Simulation summary

bare Ru(0001), band of the scissor of CH2 bonded to C and Zn (one mode per cell) at the reacting site before the step ZnEt* → Zn* + Et* (earlier: ZnEt2 dissociates at its bond to Et), 1.0 nm² cell | rev-vdW-DF2 (remark: not checked against measurements) | infrared intensity per cell for polarization perpendicular to the surface: 0.2 km/mol
freestanding (111)-oriented cubic Fm-3m ZrO2 thin film with a thickness of 5 cation layers, NH substituted for O on both faces, 2 per face per 45 Å² cell | LDA on r2SCAN+rVV10 geometries (remark: not checked against measurements; the film left that phase as it relaxed, and what it became depends on the search; the bare film was held to its symmetry) | ΔE per O → NH substitution vs. the bare slab (NH3 in, H2O out, negative if favorable): 0.874 eV
the reaction Ti(N(CH3)2)3(Cp)* → Ti(N(CH3)2)2(Cp)* + N(CH3)2* on N/Ti-terminated TiN(100) | harmonic transition-state theory on optB88-vdW//rev-vdW-DF2 (remark: the same calculation in rev-vdW-DF2 missed its lab check on barriers) | log10 k_fwd (s⁻¹) at 200 °C: -0.3 | log10 k_fwd (s⁻¹) at 300 °C: 2.0 | log10 k_fwd (s⁻¹) at 400 °C: 3.6
amorphous SiO2 with a surface OH concentration of 4.1 × 10¹⁴ cm⁻², etch step (*O)Si(OH)3 + H2O(g) + NH3(g) → *OH + NH3(g) + Si(OH)4(g) (H2O breaking the last Si-O back bond, with NH3 as the proton's relay; once the site has reacted with 2 H2O), surface Si with pre-reaction bonds to O of 1.60, 1.61, 1.63 and 1.64 Å, of which the 1.63 Å one breaks, lateral cell area 1.45 nm² | r2SCAN+rVV10 (remark: one patch of a glass that a learned potential made; one site of one small amorphous model; the reference surface relaxed to a lower form; the surface is metastable, as it has a lower form) | r(O–H) (newly formed bond, product): 0.96 Å